Calculations on Sc substituting for W in WAlO4 (space group C2/m) (1 in 6) with BEEF-vdW yield a M_tot per cell of 1 Bohr magnetons and a max. atomic spin moment ms of 0.406 Bohr magnetons.
With DFT (r2SCAN), we obtain for a neutral native Li interstitial (Li_i) in rubidium lithium yttrium chloride (RbLi2YCl6) (space group #148) (calculated in a cell of 40 atoms) a M_tot per cell of 1 Bohr magnetons and a max. atomic spin moment ms of 0.165 Bohr magnetons.
Calculations on an Ir substitutional on Pb (Ir_Pb) in pyrite-type PbO2 (space group #205) (substituted fraction x = 1/8) with r²SCAN+rVV10 (remark: doubtful: the moment doesn't fit the electron count, so bands are partly filled on this k-mesh) yield a M_tot per cell of 1.469 Bohr magnetons and a max. atomic spin moment ms of 0.766 Bohr magnetons.
With DFT-LDA, we obtain for a Se substitutional on F (Se_F) in KBrF4 (space group #140) (substituted fraction x = 1/16) a M_tot per cell of 1 Bohr magnetons and a max. atomic spin moment ms of 0.363 Bohr magnetons.
With DFT (PBEsol), we obtain for a Co substitutional on Ru (Co_Ru) (site 4 of 9) in Ru9Ir5 intermetallic (space group #156) (dopant: Co, 11.1%) (remark: doubtful) a M_tot per cell of 1.429 Bohr magnetons.
With r²SCAN+rVV10, we obtain for Cd substituting for In (site 3 of 4) in Y3ScIn4N8 (space group Cm) (1 in 8) a M_tot per cell of 0.938 Bohr magnetons and a max. atomic spin moment ms of 0.151 Bohr magnetons.
With DFT (PBEsol), we obtain for a Ga substitutional on Ge (Ga_Ge) in perovskite ZnGeO3 (space group #62) (substituted fraction x = 1/8) (remark: doubtful: the moment doesn't fit the electron count, so bands are partly filled on this k-mesh) a M_tot per cell of 0.786 Bohr magnetons and a max. atomic spin moment ms of 0.046 Bohr magnetons.
Calculations on a Si substitutional on S (Si_S) (site 1 of 3) in 6H-ZnS (substituted fraction x = 1/24) with DFT (PBEsol) (remark: doubtful: the moment doesn't fit the electron count, so bands are partly filled on this k-mesh) yield a M_tot per cell of 0.625 Bohr magnetons and a max. atomic spin moment ms of 0.148 Bohr magnetons.
Calculations on a Ni substitutional on Ga (Ni_Ga) in manganese gallium germanide (MnGaGe) (space group #129) (substituted fraction x = 1/8) with HSEsol (remark: doubtful) yield a M_tot per cell of 25.99 Bohr magnetons.
Calculations on Zr substituting for Al in AlN (space group F-43m) (1 in 27) with hybrid DFT (HSE06) (remark: doubtful) yield a M_tot per cell of 0.250 Bohr magnetons and a max. atomic spin moment ms of 0.052 Bohr magnetons.
Calculations on a Cd substitutional on Cu (Cd_Cu) in 3R β-CuCNS (space group #160) (dopant: Cd, 6.25%) with DFT (PBEsol) yield a M_tot per cell of 1 Bohr magnetons and a max. atomic spin moment ms of 0.150 Bohr magnetons.
With r²SCAN+D3(BJ), we obtain for a neutral vacancy on the Mg sublattice (V_Mg) (site 1 of 4) in magnesium cadmium zinc oxide (Mg2CdZnO4) (space group #6) (calculated in a cell of 32 atoms) a M_tot per cell of 2 Bohr magnetons and a max. atomic spin moment ms of 0.546 Bohr magnetons.
Calculations on a N substitutional on O (N_O) in Be2BO3F (space group #167) (substituted fraction x = 1/18) with r²SCAN+D3(BJ) yield a M_tot per cell of 1 Bohr magnetons and a max. atomic spin moment ms of 0.493 Bohr magnetons.
With DFT-LDA, we obtain for an Ag substitutional on Mg (Ag_Mg) (site 2 of 2) in magnesium mercury sulfide (Mg3HgS4) (space group #31) (substituted fraction x = 1/12) a M_tot per cell of 1 Bohr magnetons and a max. atomic spin moment ms of 0.193 Bohr magnetons.
Calculations on a neutral vacancy on the Sn sublattice (V_Sn) in SnGeSi4N8 (space group #82) (calculated in a cell of 56 atoms) with AM05 yield a M_tot per cell of 4.001 Bohr magnetons and a max. atomic spin moment ms of 0.457 Bohr magnetons.
Calculations on W substituting for Ce in ceria (CeO2) (space group Fm-3m) (1 in 16) with mTASK yield a M_tot per cell of 2.003 Bohr magnetons and a max. atomic spin moment ms of 1.150 Bohr magnetons.
With DFT (r2SCAN), we obtain for a neutral vacancy on the Ga sublattice (V_Ga) (site 3 of 3) in gallium aluminum phosphide (Ga3Al5P8) (space group #160) (calculated in a cell of 48 atoms) (remark: doubtful: the moment doesn't fit the electron count, so bands are partly filled on this k-mesh) a M_tot per cell of 0.750 Bohr magnetons and a max. atomic spin moment ms of 0.391 Bohr magnetons.
Calculations on a Na substitutional on Al (Na_Al) (site 1 of 2) in calcium aluminum oxide (CaAl2O4) (space group #11) (substituted fraction x = 1/8) with DFT (PBEsol) yield a M_tot per cell of 2 Bohr magnetons and a max. atomic spin moment ms of 0.299 Bohr magnetons.
With DFT (PBEsol), we obtain for a neutral Co vacancy (next to 5 Co, 3 Ge and 3 Si) in Co7Ge2Si2 (space group P-6m2) (33-atom cell) (remark: doubtful) a M_tot per cell of 5.554 Bohr magnetons.
With r²SCAN+rVV10, we obtain for a Sn substitutional on Co (Sn_Co) in cobalt chloride (CoCl3) (space group #12) (substituted fraction x = 1/8) (remark: doubtful: the cells may be in different spin or electronic states, so their differences needn't come from the stated change) a M_tot per cell of 27 Bohr magnetons and a max. atomic spin moment ms of 2.910 Bohr magnetons.
With DFT (r2SCAN), we obtain for Au substituting for Zn (site 3 of 5) in Be5Zn5S8Te2 (space group Cm) (1 in 10) (remark: doubtful) a M_tot per cell of 0.333 Bohr magnetons and a max. atomic spin moment ms of 0.051 Bohr magnetons.
With r²SCAN+rVV10, we obtain for a H substitutional on O (H_O) (site 3 of 3) in NaFeSe2O8 (space group #12) (substituted fraction x = 1/24) a M_tot per cell of 14 Bohr magnetons and a max. atomic spin moment ms of 3.943 Bohr magnetons.
With DFT (r2SCAN), we obtain for a Ta substitutional on Cu (Ta_Cu) in 3R-ScCuO2 (substituted fraction x = 1/7) a M_tot per cell of 2 Bohr magnetons.
With r²SCAN+D3(BJ), we obtain for a Re substitutional on In (Re_In) (site 1 of 2) in ε-InSe (space group #187) (dopant: Re, 6.25%) (remark: doubtful) a M_tot per cell of 0.000 Bohr magnetons and a max. atomic spin moment ms of 0.000 Bohr magnetons.